DFT results

[GGA-PBEsol] Al2B3As2P3 (Cm): calculated density = 3.515 g/cm3, mean NN distance = 2.083 angstrom, cell parameter a = 11.84 angstrom, cell length b = 3.480 angstrom, cell length c = 8.608 angstrom, β angle of the conventional unit cell = 118.7 deg
[r²SCAN+D4] CdMg2ZnO4 (Pm), neutral Cd interstitial, 32-atom cell, from the pure elements (remark: doubtful: it includes the strain energy of another functional's geometry): defect formation enthalpy ΔH_f = 3.36 eV
[r²SCAN+rVV10] ordered MoTe1.5S0.5 (Cm, monoclinic), 2D sheet, 2 layers (remark: doubtful): CBM depth below vacuum = 3.76 eV
[LAK] CaGaGeH (P3m1, trigonal), (11-20) facet, 4.2 Å film: ionization energy = 4.19 eV
[GGA-PBEsol] CsRb3Br2I2 (I4mm, tetragonal): V/N = 38.8 Å³/atom
[GGA-PBEsol] V3Sb2 (R-3m, rhombohedral): V/N = 17.3 Å³/atom
[LDA] CoNi3Si8 (Cmmm, orthorhombic), substitutional germanium on the silicon site (Ge_Si) (next to 2 Co, 2 Ni and 6 Si), 6.25% Ge: density of states within about 0.4 eV of the Fermi energy = 0.209 states/eV per atom
[GGA-PBE] CuAl2-type Ta2Ni, (101) facet, 5.8 Å film: mean NN distance = 2.539 angstrom, slab thickness between the outermost nuclei = 4.132 angstrom, shortest nearest-neighbor distance = 2.469 angstrom
[PBE+D3(BJ)] VPtSSe3 (Pm): mean layer spacing = 5.502 angstrom
[revPBE] Ca3ZnF8 (Pm-3m, cubic) (remark: doubtful: the cell and its end members may not have kept one structure): ΔH_mix relative to CaF2 (Fm-3m) and ZnF2 (Fm-3m) = 17.74 meV per atom
[r²SCAN] ferroelectric sodium nitrite, (110) facet, 5.9 Å film: mean NN distance = 1.539 angstrom, slab thickness between the outermost nuclei = 3.942 angstrom, shortest nearest-neighbor distance = 1.256 angstrom
[PBE+D3(BJ)] Mg4I3Br5 (Cm): one-third of the trace of the high-frequency dielectric tensor = 3.748, n_∞ (orientational average) = 1.936
[GGA-PBEsol] PbSnSeTe (R3m, rhombohedral): V/N = 29.7 Å³/atom
[GGA-PBE] La2MnGa6, film, in (111) orientation,, about 10 Å thick (on the ordered crystal's own axes), with Ge for the outermost Ga: density of states within about 0.2 eV of the Fermi energy = 0.306 states/eV per atom, spin polarization near the Fermi level = -1.00 %, largest local magnetic moment (spin contribution) = 3.357 Bohr magnetons
[GGA-PBE] Ti4CoAl7 (Pmmm), Zn substituting for Al (site 2 of 5), 14.3% Zn (remark: not the ground state): density of states within about 0.4 eV of the Fermi energy = 0.673 states/eV per atom, spin polarization near the Fermi level = -9.79 %, net magnetic moment of the simulation cell (spin only) = 1.316 Bohr magnetons, largest local magnetic moment (spin contribution) = 0.997 Bohr magnetons
[GGA-PBEsol] Mg2SiGeO6 (Cm, monoclinic), neutral vacant oxygen site (Va_O) (next to 1 Ge and 2 Mg), 30-atom cell, from the pure elements (remark: doubtful: it includes the strain energy of another functional's geometry): defect formation enthalpy ΔH_f = 3.83 eV
[r²SCAN+rVV10] hexagonal close-packed iridium, (10-10) facet, 14.3 Å film: calculated energy band gap = 0.00 eV; vs observed: bulk Ir (phase not stated): band gap 0 eV (metallic, no gap)
[GGA-PBEsol] Ti2CN (Pmmn, orthorhombic), (001) facet, 18.1 Å film: surface energy γ = 4.04 J/m^2
[PBE+D3] SnGeSi2O8 (Imm2), neutral O vacancy (site 3 of 4), 36-atom cell, from the pure elements (remark: doubtful: it includes the strain energy of another functional's geometry): defect formation enthalpy ΔH_f = 4.80 eV
[LDA] PbF4 (I4/mmm): calculated minimum direct energy gap = 2.074 eV
[GGA-PBEsol] Mg6TeSe5 (P31m, trigonal): v_L (polycrystal) = 4.348 km s⁻¹, S-wave velocity of the polycrystalline material = 2.019 km s⁻¹, θ_D from the mean sound velocity = 225.1 K
[GGA-PBEsol] SiCO4 (C2221): calculated density = 2.836 g/cm3, mean NN distance = 1.423 angstrom, cell parameter a = 6.254 angstrom, cell length b = 6.260 angstrom, cell length c = 6.227 angstrom, average distance from Si to its 4 nearest neighbors = 1.633 angstrom
[GGA-PBE] ordered Al0.75In0.25 (I4/mmm, tetragonal) (remark: doubtful): density of states within about 0.4 eV of the Fermi energy = 0.440 states/eV per atom
[GGA-PBE] Zn3SSeTe (P3m1, trigonal), neutral vacant zinc site (Va_Zn) (next to 3 Se and 1 Te), under +0.75% of biaxial strain in the (0001) plane (on the ordered crystal's own axes), 24-atom cell, from the pure elements (remark: doubtful): defect formation enthalpy ΔH_f = 2.44 eV